Computed values

* In-Ga-O in the amorphous phase (In:Ga at. ratio 3:1), metal with a share of the trapped electrons at interstitial H (charge -1; with two electrons trapped on metals): LAK on r²SCAN geometries (remark: such values missed their lab check, which had only other elements; a learned potential made the glass; most sites may ionize in a larger cell; some sites aren't minima in HSE06; some sites include a lasting rearrangement of the glass; most sites are probably less stable than at charge +1) ¹¹⁵In C_Q magnitude (mean of the 7 sites with 5 O neighbors) 198 MHz